DFT results

| Formula | Space group | System | Functional | Remark | Result |
|---|---|---|---|---|---|
| single-layer MoS2 after substitution of 2.9 S/nm² by Cl | - | removal of one surface atom as SCl2(g), simulation cell with a 1.40 nm² cross-section parallel to the surface | rev-vdW-DF2//r2SCAN+rVV10 | not checked against measurements; an upper bound | energy required for removal at the least strongly held site found, any ligands being taken from the surface 5.95 eV |
| Sc6Pb5 | Ibam | r2SCAN structure, axes c < a < b | LAK + Boltzmann transport with a constant mean free path | the same calculation in r2SCAN missed its lab check | apparent carrier concentration from the magnitude of the mean Hall coefficient at 295 K 0.818 ×10²² cm⁻³; μ_H(295 K) per nm of mean free path 1.81 cm² V⁻¹ s⁻¹ |
| nitrided SiO2 on the polar faces of 4H-SiC | - | O atom (bonded to 3 Si at 1.75 to 1.83 Å; 4.5 Å from the defect's centre; 3.3 Å into the amorphous SiO2 from the interface at the Si face (0001) of 4H-SiC) at an O vacancy (charge +2; 5.4 Å into the amorphous SiO2 from the interface at the Si face (0001) of 4H-SiC) in a stack | HSE06 ΔSCF | atoms' shifts narrowly missed their lab check; one small model of the interface; atoms move off their sites | O 1s CLS vs. mean BE inside defect-free a-SiO2 2.79 eV |
| wurtzite AlN | P63mc | vacancy of Al next to interstitial H, charge -1, spin 1/2, about Cs symmetry, nucleus: N with 4 Al at 1.89 to 1.93 Å, 2.87 Å from the atom with the most spin, mean of 2 alike | hybrid DFT (HSE06) | - | a_iso(¹⁴N) 4.03 MHz; ¹⁴N dipolar HFCC A_dip (A∥ = A_iso + 2A_dip) 2.14 MHz; ¹⁴N quadrupole coupling constant e²qQ/h 0.12 MHz; η_EFG 0.62; spin-up minus spin-down electron count in the atom's Voronoi cell 0.036 electrons; s contribution to the site's PAW-sphere spin magnetisation 0.002 electrons |
| (001)Si/Si3N4 structure | - | N atom (bonded to 3 Si at 1.76 to 1.80 Å; 0.4 Å into the Si from the interface) in a stack | HSE06 ΔSCF | atoms' shifts narrowly missed their lab check; one small model of the interface; includes this model's interface dipole | nitrogen 1s binding energy minus its average over the interior of the amorphous Si3N4 layer -0.29 eV |
| InF3(01-12) slab | - | reaction In* + 3 F* + 2 Si(CH3)3(OCH3)(g) → In vacancy + InF(OCH3)2(g) + 2 SiF(CH3)3(g) at a top In atom (originally bonded to 6 F), simulation cell with a 1.17 nm² cross-section parallel to the surface | r2SCAN+rVV10 | this method missed its lab check on which materials etch | ΔE_rxn per atom removed (overall reaction) 4.60 eV |
| hydroxylated m-ZrO2(-111) slab carrying 4.5 bridging OH per nm² | - | reaction O-H* + Ru(EtCp)(NC4H4) → O-Ru(EtCp)* + pyrrole (Ru(EtCp)(NC4H4) = (ethylcyclopentadienyl)(pyrrolyl)ruthenium), A = 1.33 nm², P = 10 Pa | transition-state theory on rev-vdW-DF2//r2SCAN+rVV10 | this method missed its lab check on sticking probabilities; a higher saddle may lie on the way; a lower path may exist | log10 of the net turnover frequency in s⁻¹ at 150 °C, neglecting competing reactions -3.7; log10 of the net turnover frequency in s⁻¹ at 250 °C, neglecting competing reactions -2.2; log10 of the net turnover frequency in s⁻¹ at 350 °C, neglecting competing reactions -2.0; log10 of the net turnover frequency in s⁻¹ at 450 °C, neglecting competing reactions -1.7 |
| CH3NCH2 adsorbate on the Al/Rh-terminated RhAl(110) facet | - | - | rev-vdW-DF2 | this method missed its lab check on binding energies | Gibbs free energy change on adsorption (harmonic) at 200 °C and 10 Pa 0.04 eV; Gibbs free energy change on adsorption (harmonic) at 300 °C and 10 Pa 0.31 eV; Gibbs free energy change on adsorption (harmonic) at 400 °C and 10 Pa 0.59 eV |
| S segregated at the Σ9 (114)[1-10] symmetric tilt grain boundary in fcc Ir | - | solute concentration at the boundary of 1 atom/1.25 nm² | DFT (r2SCAN) | not checked against measurements; the parted cell's thin grains changed as it relaxed | segregation energy to the free surface, referenced to a substitutional solute in bulk Ir, most favourable site on either fracture surface (negative favours segregation) -5.21 eV |
| isolated Na⁰–Xe⁰ atom pair | - | lowest-energy spin-unrestricted solution found | scalar-relativistic r2SCAN | - | S² expectation value at an internuclear distance of 0.2 Å 0.75; S² expectation value at an internuclear distance of 0.25 Å 0.75; S² expectation value at an internuclear distance of 0.3 Å 0.75; S² expectation value at an internuclear distance of 0.4 Å 3.76; S² expectation value at an internuclear distance of 0.45 Å 3.76; S² expectation value at an internuclear distance of 0.5 Å 3.77 |
| amorphous WO3 with 4.1 OH per nm² (a model of tungsten's native oxide) | - | reaction MoF6 → MoF5* + F*, 1.46 nm² cell, gas at 10 Pa | transition-state theory on HSE06-D3(BJ)//r2SCAN+rVV10 | r2SCAN+rVV10 missed its lab check on sticking probabilities; from a constrained structure, not a true saddle; one patch of a glass that a learned potential made; with estimated vibrations | log10(k/s⁻¹) from the adsorbed state at 250 °C 13.0; log10 of the reverse rate constant in s⁻¹ at 250 °C 10.9; log₁₀ of the forward reaction rate per surface site (s⁻¹) at 250 °C, back reaction ignored 4.1 |
| gaseous AlH(NMe3)⁻ | - | doublet, in loosely held pieces, anion of: hydrido(trimethylamine)aluminium | ωB97X-D3(BJ) | more diffuse functions might bind the anion more; the ion is at best metastable | Hirshfeld charge q(Al) -0.64 e; Al Hirshfeld spin population 0.90 |
| aqueous cleavage of the Ge-Ge bond of Ge(GeH3)(OH)2-GeH3 (a cluster model of germanium) by two HF | - | 3 more waters included explicitly, 1 mol dm⁻³ etchant with its components already associated, proceeds associatively | LC-ωPBE-D3(BJ)/SMD//B3LYP-D4 | this method missed its lab check | ΔG(separated reactants → reactant complex) at 25 °C 22.3 kJ mol⁻¹; G(adduct intermediate) − G(separated reactants) at 25 °C 54.0 kJ mol⁻¹; second transition-state free energy at 25 °C for germanium–germanium bond cleavage with 3 hydrogen transfers, referenced to infinitely separated reactants 163.9 kJ mol⁻¹; Gibbs energy ΔG of the post-reactive complex relative to the reactants at infinite separation (25 °C) 0.5 kJ mol⁻¹ |
| gas-phase dissociation MoO(NMe2) → Mo(NMe2) + O | - | - | PBE0-D3(BJ)//ωB97X-D3(BJ) | not checked against measurements | bond strength (BDE, 0 K) 6.45 eV |
| cyclo[CCHCHCHCH]* + * → cyclo[CCCHCHCH]* + H* on CoSi(100) (Co/Si-terminated) | - | - | RPBE//rev-vdW-DF2 | not checked against measurements | ΔE_rxn (species adsorbed separately) 0.79 eV |
| Si(100)(2×1)-Cl, one Cl atop each dimer atom | - | etch step (*Si)2GeCl2 → the surface without it + GeCl2(g) (GeCl2 leaving; once the site has reacted with 1 Cl2; Ge in place of the reacting Si atom), simulation cell with a 1.18 nm² cross-section parallel to the surface | transition-state theory on RPBE//r2SCAN+rVV10 | r2SCAN+rVV10 missed its lab check on barriers; includes the strain of a crowded layer | log10 k for crossing the barrier at 25 °C (k in s⁻¹) 1.2; log10 k for crossing the barrier at 250 °C (k in s⁻¹) 6.3; log10 k for crossing the barrier at 600 °C (k in s⁻¹) 9.1 |
| amorphous HfO2 surface with OH at an areal density of 6.7 nm⁻² | - | surface Hf atom (bonded to 5 O, and to O and Cl of the adsorbate; 3.0 Å below the adsorbate-free surface's top heavy atom) beside reacted SOCl2 (split into ClO2S (with O from the slab, on Hf) and Cl (on Hf)), adsorbate coverage of 0.84 per nm² | HSE06 ΔSCF on r2SCAN+rVV10 geometries | its lab check passed, but had no case like this; one small patch, and a learned potential made the glass; other products may be lower; less sure for a transition metal in a compound | ΔBE(Hf 4f7/2) vs. the substrate peak 0.61 eV |
| gaseous MoPhCl5 | - | name: pentachloro(phenyl)molybdenum | binary-encounter-Bethe (BEB) theory on Hartree-Fock orbitals with an ωB97M-V threshold | not checked against measurements; Hartree-Fock's electronic state may differ from DFT's | total EI cross section (70 eV) 30.6 Å²; total EI cross section (100 eV) 29.8 Å²; total EI cross section (200 eV) 23.5 Å²; total EI cross section (500 eV) 13.7 Å²; total EI cross section (1000 eV) 8.29 Å² |
| gaseous SiF2(NiPr2)⁺ | - | singlet, cation of: (diisopropylamido)difluorosilicon | ωB97X-D3(BJ) | - | central atom–ligand distance d(Si–F) 1.556 Å; R_Si–N 1.636 Å; F-Si-F bond angle 108 degrees; F–Si–N valence angle 126 degrees |
| hydroxylated alpha-Al2O3 (0001) surface with 15.3 bridging OH groups per square nanometre | - | reaction O-SiMe3* + H2O → O-H* + SiMe3(OH) (inhibitor's displacement; following O-H* + SiMe3(NMe2) → O-SiMe3* + HNMe2; the grafted Si is bonded to one O of the surface), cell cross-section 1.37 nm² parallel to the surface | HSE06-D3(BJ)//r2SCAN+rVV10 | not checked against measurements; other bonds change too | reaction energy ΔE, separated reactants → separated products 0.27 eV; reaction energy ΔE, separated reactants → adsorbed products (before desorption) -0.68 eV; desorption energy E_des (gaseous product) 0.95 eV |
| 6-atom Cu cluster on the Ag(111) surface | - | most stable of the structures adsorbed flat | r2SCAN+rVV10 | - | shortest Cu-Cu distance in the cluster 2.45 Å; shortest distance to a surface Ag atom 2.53 Å; Bader net charge on the supported cluster (positive = electron-deficient) 0.19 e; cluster net spin magnetic moment from Hirshfeld analysis 0.0 μ_B; cluster adhesion energy referenced to the unrelaxed gas-phase cluster in its supported shape (positive means bound) 7.59 eV |
| zinc-blende aluminium phosphide | - | O interstitial, zero net charge | r2SCAN + T-matrix | not checked against measurements; rough, as an atom is too loosely held to be harmonic; its structure depends on the supercell's size | resonance frequency for phonon scattering 0.46 THz |
| extra In atom in amorphous sp²-bonded BN | - | E_F at midgap | PBEsol on r2SCAN geometries | not checked against measurements; the glass is a bond-switching model | stable charge state q 1 e |
| N_i at the CoSi2(111)/3C-SiC(111) CSL interface (both surfaces Si-terminated) | - | 1 solute per 1.10 nm², 9:13 surface unit cell match, twist angle 13.9°, SiC strain 1.5% and 1.5% | RPBE | the same calculation in r2SCAN missed its lab check; an idealized interface, with no sites tried inside the SiC | Rice-Wang ΔW_sep per solute, solute retained on the cleaved CoSi2 surface (< 0 embrittling) 0.78 eV |